Computed values

the aqueous cleavage of the Ge-O bond of GeH2(GeH3)-OH (a cluster model of germanium) by H2O2 (keeping its O-O bond), 3 further explicit waters, etchant at 1 mol/L, associative path | ωB97M-V/SMD//B3LYP-D4 (remark: this method missed its lab check; in ωB97M-V/SMD it lies below a neighboring minimum, so is no barrier from that side) | Gibbs activation energy ΔG‡ of TS1 measured from the separate reactants (2 H transfers with formation of the Ge-O bond, 25 °C): 95.7 kJ mol⁻¹ | G(TS2) − ΣG(isolated reactants) for Ge–O bond breaking with 2 H transfers at 25 °C: 96.2 kJ mol⁻¹
Si-I, Nb_i, most stable geometry for each charge state | HSE | isotropic elastic dipole in charge state +2 with the Fermi level at the VBM (positive for lattice expansion): 7.4 eV
the reaction cyclo[CH2CH2CHCHCH]* → CpH* + H* on Si-terminated IrSi(011) (axes b < a < c) | optB88-vdW//rev-vdW-DF2 (remark: not checked against measurements) | ΔE_rxn (species adsorbed separately): 0.19 eV
W/Mo(100) (single adatom) | GGA-PBEsol (remark: the same calculation in r2SCAN+rVV10 missed its lab check on metal adatoms) | adsorption energy relative to the free atom (negative = bound): -8.495 eV
added Zr atom in a-Ta4N5, optimized from starting points in the largest free-volume pockets, avg. over sites | r²SCAN (remark: not checked against measurements; a learned potential made the glass; the glass settled further at some sites) | solution energy relative to bulk Zr: -1.24 eV
the asymmetric 26.5° grain boundary (7 -12 4)/(-13 -6 2) (Σ19) in fluorite CoSi2 | r²SCAN (remark: not checked against measurements) | excess energy of the grain boundary per unit area: 1.16 J/m²
(0001) face of beta-Si3N4 carrying 6.0 NH2 sites and 6.0 NH sites per nm², band of the rock of NH2 bonded to Si (2 modes per cell) at the reacting site before the step N-H* + Si(nPr)Cl3 → N-Si(nPr)Cl2* + HCl, cell covering 1.5 square nanometres | GGA-PBEsol (remark: such values missed their lab check in r2SCAN+rVV10; less sure, as it couples to atoms that were held) | intensity-weighted band center in the harmonic approximation: 849 1/cm
Ni2Si (Pnma), O migration by the interstitial mechanism, in the fastest direction, along [010] | r²SCAN+rVV10 + harmonic transition-state theory on rescaled r²SCAN geometries and vibrations (remark: not checked against measurements) | base-10 logarithm of the diffusivity D (m²/s) at 100 °C: -21.4 | base-10 logarithm of the diffusivity D (m²/s) at 400 °C: -14.9 | base-10 logarithm of the diffusivity D (m²/s) at 800 °C: -11.9 | apparent activation energy of the diffusion coefficient at 400 °C: 1.07 eV | base-10 logarithm of the Arrhenius prefactor for diffusion in m²/s at 400 °C: -6.9
SiF2 adsorbed on the α-cristobalite SiO2 (101) surface with 2.4 OSiMe3 nm⁻² and 2.4 OH nm⁻², intact molecule, surface coverage 0.61 nm^-2 | r²SCAN+rVV10 (remark: distant slab atoms move, so it may depend on the cell's size; one of several forms of this termination; at best metastable, as a reacted form is lower in r2SCAN+rVV10) | deformation energy of the substrate: 0.24 eV | adsorbate strain energy (distortion/interaction analysis): 0.04 eV | interaction energy between the deformed adsorbate and the deformed surface: -1.01 eV | nonlocal correlation contribution to the adsorption energy (dispersion): -0.26 eV | change in vibrational zero-point energy (ZPE) due to adsorption: 0.04 eV | ω_max of the adsorbate (harmonic): 795 1/cm
O-terminated TiN(111) (1 ML of O on the sites of the next N layer, with H on one third of the O atoms), C atom (bonded to 3 H and Al; one of 2 alike) of intact adsorbed AlMe2Cl, surface coverage 1.08 nm⁻² | PBEsol ΔSCF on r²SCAN+rVV10 geometries (remark: not checked against measurements; an idealized termination; the hole is probably overscreened in this small cell) | ΔBE(C 1s) vs. C bonded to 3 H and Al in AlMe2Cl(g) (adsorbate-free surface work function added): -2.63 eV
hydroxyl-terminated α-Al2O3(0001) at a bridging OH coverage of 15.3 nm⁻², Hf atom (in H2HfO2; bonded to 2 O, and to 3 O of the surface) of the adsorbed product of the step O-H* + O-Hf(OH)3* → (O)2Hf(OH)2* + H2O (earlier: HfCl4 binds at O-H and loses Cl as HCl, then H2O replaces the grafted group's Cl with OH, releasing HCl (three times)), surface coverage 0.73 nm⁻² | HSE06 ΔSCF on r²SCAN+rVV10 geometries (remark: not checked against measurements; the product may have lower forms; less sure for a transition metal in a compound) | Hf 4f7/2 binding energy shift relative to Hf bonded to 4 Cl in gas-phase HfCl4: -4.13 eV
a 5-layer stack of WS2 in AbA CaC BcB CaC AbA stacking, sites lettered from the bottom, anions in capitals | rev-vdW-DF2 (remark: not checked against measurements) | in-plane lattice parameter a constrained to the monolayer value: 3.170 Å | binding energy per interface between layers: 22.54 meV/Å^2 | electrostatic potential jump from the vacuum below to the vacuum above: 0.0 mV | P_2D (out of plane, positive upward): 0.000 pC/m
non-crystalline In2O3, In atom (bonded to 5 O and 1 H; to 6 O without the defect; 2.14 Å from the defect) at an O vacancy holding one H (charge +1; as H on metal; the missing O was bonded to 3 In; nearest metals In at 1.9 Å, In at 2.3 Å, In at 2.4 Å, In at 3.4 Å and In at 4.0 Å) | LAK on r²SCAN geometries (remark: such values missed their lab check, which had only other elements; a learned potential made the glass) | ¹¹⁵In quadrupole coupling C_Q (eQV_zz/h): -333 MHz
single F dopant replacing a host atom 5.4 Å under the Cu(100) surface | r²SCAN+rVV10 on rescaled rev-vdW-DF2 geometries (remark: the same calculation in rev-vdW-DF2 missed its lab check on pure metals) | ΔE for host + HF(g) → host with F replacing one Cu + ½ H2(g) + Cu(s): 1.88 eV
amorphous InGaZnO4, In atom (bonded to 6 O; 2.31 Å from the defect) at an O vacancy (charge +2; the missing O was bonded to 1 In and 2 Ga; nearest metals Ga at 1.9 Å, Ga at 2.2 Å, In at 2.3 Å, Zn at 2.8 Å and Zn at 2.9 Å) | LAK on r²SCAN geometries (remark: such values missed their lab check, which had only other elements; a learned potential made the glass) | ¹¹⁵In quadrupole coupling C_Q (eQV_zz/h): -185 MHz
added Ir atom in a-Ru37Ta37N26, optimized from starting points in the largest free-volume pockets, avg. over sites | r²SCAN (remark: a learned potential made the glass) | atoms-in-molecules (AIM) charge on Ir at the saddle of the easiest diffusion jump: -0.90 e | VB(Ir) at the TS of the lowest-Ea hop: 20.3 Å^3 | m_Ir at the transition state (TS) of the lowest-barrier hop: 0.0 μ_B | NN distance of Ir (saddle point, lowest-barrier hop): 2.18 Å